DFT results

According to LAK on r2SCAN geometries, a Zn atom (bonded to 4 O at 1.95 to 2.05 Å) (the higher in coupling of 2 such) in a-InZnO (In:Zn = 2:1) (quenched structure 1, no defects) (remark: such values missed their lab check; a learned potential made the glass) has a ⁶⁷Zn NMR quadrupolar coupling parameter C_Q of 20.0 MHz.

According to r2SCAN, an O atom (bonded to 3 In and 1 Zn; 3.21 Å from the defect) at interstitial H (charge +1; as a hydroxyl; nearest metals In at 2.7 Å, Ga at 2.7 Å, In at 2.8 Å, In at 2.8 Å and Ga at 3.2 Å) in In-Ga-Zn oxide (amorphous, 4:2:3 metal atomic ratio) (remark: not checked against measurements; a learned potential made the glass; without the cell's charged background, about 0.2 eV higher per unit of positive charge; with the core hole its sign may differ) has an initial-state contribution to the O 1s binding energy shift from the average over O atoms in the defect-free film of 0.17 eV and an O 1s binding energy shift in the initial-state approximation, relative to the same atom without the defect of -0.13 eV.

At the ωB97M-V//ωB97X-D3(BJ) level, the gas-phase dissociation SbEtCl2⁺ → SbEtCl⁺ + Cl (remark: not checked against measurements) shows a ΔE of dissociation at 0 K of 2.21 eV.

At the transition-state theory on r2SCAN+rVV10 level, the reaction O-H* + HfCp(NMe2)3 → O-Hf(NMe2)3* + CpH (HfCp(NMe2)3 = (cyclopentadienyl)tris(dimethylamido)hafnium) on β-Si3N4(0001) with 6.0 OH and 6.0 NH per nm² (1.50 nm² cell, gas at 10 Pa) (remark: this method missed its lab check on sticking probabilities; an approximate top, which may be no true saddle; the slab has a lower form; with estimated vibrations) shows a log10 of the first-order pre-exponential factor for reaction of the adsorbed species in s⁻¹ at 250 °C of 11.0 and a common logarithm of the forward reaction rate coefficient (per second, from the adsorbed state) at 250 °C of 1.7.

At the r2SCAN-D4//ωB97X-D3(BJ) level, the gas-phase dissociative ionization e⁻ + TiF(OH)3 → TiF(OH)2⁺ + OH + 2 e⁻ (remark: not checked against measurements) shows a thermochemical threshold at 0 K of 12.39 eV.

At the transition-state theory on r2SCAN+rVV10 level, aniline adsorbed on HfO2(-111) (monoclinic, hydroxylated, terminal OH 2.3/nm², bridging OH 2.3/nm²) (surface cell area 1.31 nm²) (remark: not checked against measurements) shows an Arrhenius E_des for intact molecular desorption at 250 °C of 1.57 eV, a log10(ν_des / s⁻¹) for desorption of the intact molecule at 250 °C of 18.1, a log10 of the molecular desorption rate constant in s⁻¹ at 150 °C of -0.6, a log10 of the molecular desorption rate constant in s⁻¹ at 250 °C of 3.0, a log10 of the molecular desorption rate constant in s⁻¹ at 350 °C of 5.4 and a log10 of the molecular desorption rate constant in s⁻¹ at 450 °C of 7.1.

At the PBE0-D3(BJ) level, the gas-phase reaction SiMe3(OEt) + H2O → SiMe2(OH)(OEt) + CH4 shows a ΔH_rxn at 298 K of -106.1 kJ/mol and a ΔS of reaction at T = 298 K and p = 1 bar of -7 J/(mol K).

According to rev-vdW-DF2 with HSE06 band edges, O on As's site in CuAu-ordered GaAlAs2 (P-4m2) (an ordered alloy, with the pure elements as reservoirs) (remark: not checked against measurements) has a formation energy for EF in the middle of the band gap of -1.73 eV and a defect charge state q (EF at midgap) of -1 e.

According to a collision-limit estimate on ωB97M-V//PBE0-D3(BJ), the gas-phase reaction SiH3(OH) → SiH2(OH) + H (remark: not checked against measurements) has an upper-bound log10 k(p→∞) at 200 °C, with k in s⁻¹ of -26.0, an upper-bound log10 k(p→∞) at 300 °C, with k in s⁻¹ of -18.5 and an upper-bound log10 k(p→∞) at 400 °C, with k in s⁻¹ of -13.2.

According to PW6B95-D3(BJ)//ωB97X-D3(BJ), the CuCl + SiCl3 → Cu + SiCl4 abstraction channel in the gas phase (remark: the same calculation in ωB97M-V missed its lab check on activation energies) has an activation enthalpy at 298 K relative to the separated reactants on the doublet surface of -68.8 kJ/mol.

At the r2SCAN+rVV10 level, the reaction C3H9OSi* + H* → C3H10OSi at a full inhibitor layer of (dimethylamino)trimethylsilane (bound by SiMe3(NMe2) + H* → SiC3H9* + C2H7N; 3.4 per nm²) on amorphous InGaZnO4 with 6.9 OH per nm² (1.16 nm² cell) (remark: one patch of a glass that a learned potential made; the saddle may be that of another motion; the slab has a lower form) shows a Bader charge of the reacting In atom at the transition state of 1.95 e, a Bader charge of the reacting Ga atom at the transition state of 1.91 e and a Bader charge of the reacting H atom at the transition state of 0.60 e.

According to CCSD(T)//ωB97X-D3(BJ), the gas-phase dissociative ionization e⁻ + POI2 → PI2⁺ + O + 2 e⁻ (remark: not checked against measurements) has a thermochemical threshold at 0 K of 12.89 eV.

According to r2SCAN+rVV10, a top In atom (originally bonded to 6 F) carrying 1 CH3 (the surface has 1 F fewer) on (01-12) InF3 (1.17 nm² supercell) has a Bader charge of the In atom of 1.91 e, a total ligand charge from Bader analysis of -0.32 e, an outward atomic displacement of In of 0.25 angstrom, a minimum In-surface bond length of 2.11 angstrom and a number of remaining In–surface bonds of 5.

According to r2SCAN+rVV10, an unsupported AlN(110) film (NaCl structure, Fm-3m, 12 cation layers) (uncovered surfaces) (remark: not checked against measurements) has an average cation Bader charge in cation layer 1 from the surface (averaged over both surfaces) of 2.29 e, an average cation Bader charge in cation layer 2 from the surface (averaged over both surfaces) of 2.46 e, an average cation Bader charge in cation layer 3 from the surface (averaged over both surfaces) of 2.47 e, an average cation Bader charge in cation layer 4 from the surface (averaged over both surfaces) of 2.47 e, an average cation Bader charge in cation layer 5 from the surface (averaged over both surfaces) of 2.47 e and an average cation Bader charge in cation layer 6 from the surface (averaged over both surfaces) of 2.47 e.

According to transition-state theory on optB88-vdW//r2SCAN+rVV10, PH3 adsorbed on bare Si(100), with buckled dimers (p(2×2)) (1.18 nm² cell, gas at 10 Pa) (remark: not checked against measurements) has a log10 θeq of the intact molecule at 250 °C, neglecting reactions of -1.2.

According to PBE0-D3(BJ)//ωB97X-D3(BJ), gaseous Si(iBu)F2 (name: difluoro(isobutyl)silicon) (remark: not checked against measurements) has a vertical ionization energy of 8.47 eV, an adiabatic IE of 7.05 eV, a vertical EA of 0.83 eV and a first VDE of the corresponding monoanion of 2.10 eV.

According to ωB97M-V//ωB97X-D3(BJ), gaseous NH3 (name: ammonia) has a vertical ionization energy of 10.88 eV and an adiabatic IE of 10.12 eV.

At the RPBE ΔSCF on r2SCAN+rVV10 geometries level, a C atom (bonded to 2 H and 2 C; one of 2 alike) of intact adsorbed BuOH on bare Ru(0001) surface (surface coverage 0.99 nm⁻²) (remark: its lab check passed, but had no case like this) shows a C 1s core-level binding energy relative to EF (calibrated against one experimental peak) of 284.61 eV.

At the r2SCAN+rVV10 level, the (100) surface of m-phase (P21/c) ZrO2 (with water at a chemical potential of -1.5 eV from a free molecule's energy at 0 K, lowest termination found) (remark: this method missed its lab check) shows a surface energy of 1.64 J/m².

At the B2GP-PLYP-D3(BJ)//ωB97X-D3(BJ) level, the removal of CH2F from gaseous CH2FCF3 to leave CF3 (parent molecule: 1,1,1,2-tetrafluoroethane) (remark: not checked against measurements) shows a BDE(0 K) of 4.03 eV.

According to RPBE//r2SCAN+rVV10, initially bare Ag(100), after adsorbing 18.1 Cl per nm² (1.33 nm² cell) (remark: a rebuilt layer, which a real surface needn't reach; r2SCAN+rVV10 missed its lab check on level shifts) has a work function of 6.12 eV and a ΔΦ relative to the unmodified surface of 2.07 eV.

At the r2SCAN + T-matrix and Boltzmann transport level, substitutional vanadium in cubic diamond (carbon) (-1 charge state with 2 unpaired e⁻, excluding scattering by free carriers) (remark: this method missed its lab check on dopants that give free carriers; leaves out scattering by the defect's spin or reorientation) shows a κL at room temperature with 1 × 10¹⁷ defects/cm³ of 2320 W m⁻¹ K⁻¹, a 300 K lattice thermal conductivity at a defect density of 1E18 cm-3 of 2160 W m⁻¹ K⁻¹, a phonon thermal conductivity at room temperature and a defect density of 1 × 10¹⁹ cm⁻³ of 1480 W m⁻¹ K⁻¹ and a κL at room temperature with 1 × 10²⁰ defects/cm³ of 546 W m⁻¹ K⁻¹.

At the LDA level, Sc-substituted rutile TiO2 with interstitial lithium (8-f.u. supercell, 2 Sc_Ti, 2 Li_i) (lowest-energy configuration found, relaxed to zero stress, space group C2, parent rutile axes with a ≤ b) (remark: not checked against measurements; the cell is polar, so this may be a frozen ferroelectric's response; undoped rutile TiO2 comes out much too soft; includes local shifts around the defects) shows an ionic polarization P_ion (nominal charges) of 12.3 μC cm⁻².

According to rev-vdW-DF2//r2SCAN+rVV10, the reaction Ge-H* + TiCl4 → Ge-TiCl3* + HCl (ligand exchange on a hydrogen-ended surface) on H-covered Ge(100)-(2×1) at 1 ML (one H per dimer atom) (1.28 nm² supercell) (remark: not checked against measurements) has an activation barrier from the adsorbed state of 1.25 eV, a saddle-point energy relative to the separated reactants of 0.89 eV, a reverse activation energy from the adsorbed products of 0.28 eV and an effective energy barrier including the desorption step (largest climb from any state to any later state) of 1.25 eV.